Simulation summary

| Compound | Space group | System | Functional | Result |
|---|---|---|---|---|
| CsKCl2 | R-3m | -0.5% biaxial strain in the (0001) plane | PBE | energy relative to the unstrained cell 0.233 meV/atom; mean in-plane stress, positive in tension -0.104 GPa |
| SnGe2Se3 | C2/m | +0.75% biaxial strain in the (010) plane | PBE | energy relative to the unstrained cell 0.840 meV/atom; mean in-plane stress, positive in tension 0.714 GPa |
| NaH | Fm-3m | +1.2% uniaxial strain along [001] | PBE+D3(BJ) | energy relative to the unstrained cell 0.270 meV/atom; uniaxial stress, positive in tension 0.580 GPa |
| In2GaP3 | I-4m2 | -2% biaxial strain in the (110) plane | PET-MAD-S 1.6 (machine-learned potential) | energy relative to the unstrained cell 5.801 meV/atom; mean in-plane stress, positive in tension -2.037 GPa |
| Ru2NiAl3 | Pmmm | +1.5% uniaxial strain along [100] | PET-MAD-S 1.6 (machine-learned potential) | energy relative to the unstrained cell 2.012 meV/atom; uniaxial stress, positive in tension 3.340 GPa |
| In2Te3 | Imm2 | +3% uniaxial strain along [001] | PBE+D3(BJ) | energy relative to the unstrained cell 2.323 meV/atom; uniaxial stress, positive in tension 0.705 GPa |
| Al3InP4 | P-43m | -0.5% biaxial strain in the (001) plane | SevenNet-l3i5 (machine-learned potential) | energy relative to the unstrained cell 0.361 meV/atom; mean in-plane stress, positive in tension -0.527 GPa |
| Pb2ZrTiO6 | I4mm | -2.4% biaxial strain in the (001) plane, other dimensions held | PET-MAD-S 1.6 (machine-learned potential) | energy relative to the unstrained cell 17.89 meV/atom; mean in-plane stress, positive in tension -9.331 GPa |
| CuPt-ordered InGaAs2 | R3m | -0.5% biaxial strain in the (0001) plane | PBE | energy relative to the unstrained cell 0.489 meV/atom; mean in-plane stress, positive in tension -0.590 GPa |
| In6AlAs7 | I-4m2 | -3% uniaxial strain along [110] | SevenNet-0 (machine-learned potential) | energy relative to the unstrained cell 3.212 meV/atom; uniaxial stress, positive in tension -1.127 GPa |
| Co3Pt2Ni3 | P-4m2 | -0.8% biaxial strain in the (001) plane | EAM (force field) | energy relative to the unstrained cell 0.764 meV/atom; mean in-plane stress, positive in tension -1.359 GPa |
| TiSiO4 | P2 | -3.6% uniaxial strain along [010], other dimensions held | rigid-ion Morse (force field) | energy relative to the unstrained cell 9.807 meV/atom; uniaxial stress, positive in tension -5.285 GPa |
| Ti2TaNb3N6 | Cm | -1.2% biaxial strain in the (100) plane | PBE | energy relative to the unstrained cell 7.258 meV/atom; mean in-plane stress, positive in tension -9.399 GPa |
| Zn3S2Se | P3m1 | +2% biaxial strain in the (0001) plane | PET-OMat-S (machine-learned potential) | energy relative to the unstrained cell 6.870 meV/atom; mean in-plane stress, positive in tension 2.508 GPa |
| wurtzite InN | P63mc | +1.5% uniaxial strain along [1-100] | PET-OMat-S (machine-learned potential) | energy relative to the unstrained cell 1.673 meV/atom; uniaxial stress, positive in tension 2.230 GPa |
| TiSnS3Se | P3m1 | -3% biaxial strain in the (0001) plane | LDA | energy relative to the unstrained cell 21.20 meV/atom; mean in-plane stress, positive in tension -5.843 GPa |
| CuAlTe2 | P3m1 | +1% biaxial strain in the (0001) plane | PBEsol | energy relative to the unstrained cell 1.720 meV/atom; mean in-plane stress, positive in tension 1.051 GPa |
| Cd4SSe2Te | P3m1 | +0.75% biaxial strain in the (0001) plane | Stillinger-Weber (force field) | energy relative to the unstrained cell 1.010 meV/atom; mean in-plane stress, positive in tension 0.753 GPa |
| Ge4SSe3 | Pm | -2.25% uniaxial strain along [010], other dimensions held | rev-vdW-DF2 | energy relative to the unstrained cell 3.587 meV/atom; uniaxial stress, positive in tension -2.174 GPa |
| 1T-HfSe2 | P-3m1 | -1.5% uniaxial strain along [11-20] | LDA | energy relative to the unstrained cell 1.956 meV/atom; uniaxial stress, positive in tension -1.695 GPa |
| CsBSe3 | P21/c | -2% uniaxial strain along [010] | MACE-MPA-0+D3(BJ) (machine-learned potential) | energy relative to the unstrained cell 0.692 meV/atom; uniaxial stress, positive in tension -0.387 GPa |
| Sc2Ge2Te5 | P-3m1 | +0.75% biaxial strain in the (0001) plane | LDA | energy relative to the unstrained cell 0.895 meV/atom; mean in-plane stress, positive in tension 0.701 GPa |
| WMo3S6Se2 | P3m1 | +3% biaxial strain in the (0001) plane | PBE+D3(BJ) | energy relative to the unstrained cell 24.72 meV/atom; mean in-plane stress, positive in tension 7.210 GPa |
| Si2GeO6 | C222 | +2% biaxial strain in the (010) plane | rigid-ion Morse (force field) | energy relative to the unstrained cell 6.668 meV/atom; mean in-plane stress, positive in tension 3.581 GPa |
| NbWMo2Se8 | Imm2 | -0.75% biaxial strain in the (010) plane | PBE+D3(BJ) | energy relative to the unstrained cell 1.682 meV/atom; mean in-plane stress, positive in tension -1.690 GPa |
| BaCu2PBr | I4mm | +1% biaxial strain in the (001) plane | PBE | energy relative to the unstrained cell 1.145 meV/atom; mean in-plane stress, positive in tension 0.840 GPa |
| SiGe | Cm | +1.5% shear strain between [010] and [001] | GFN1-xTB (tight binding) | energy relative to the unstrained cell 0.577 meV/atom; shear stress 0.533 GPa |
| ZrMoS4 | P-6m2 | +1.5% uniaxial strain along [11-20], other dimensions held | GFN1-xTB (tight binding) | energy relative to the unstrained cell 1.693 meV/atom; uniaxial stress, positive in tension 1.823 GPa |
| δ2-MoN | - | +1% biaxial strain in the (0001) plane, other dimensions held | PET-OMAD-S (machine-learned potential) | energy relative to the unstrained cell 4.419 meV/atom; mean in-plane stress, positive in tension 7.106 GPa |
| Mg5ZnO6 | C2/m | +2% biaxial strain in the (001) plane | PET-MAD-S 1.6 (machine-learned potential) | energy relative to the unstrained cell 7.740 meV/atom; mean in-plane stress, positive in tension 6.368 GPa |
| NaLaTi2O6 | P4/mmm | -2.4% uniaxial strain along [010] | PBEsol | energy relative to the unstrained cell 5.669 meV/atom; uniaxial stress, positive in tension -6.313 GPa |
| InAl3O6 | R3 | +1% biaxial strain in the (0001) plane | PBEsol+D3(BJ) | energy relative to the unstrained cell 2.855 meV/atom; mean in-plane stress, positive in tension 4.778 GPa |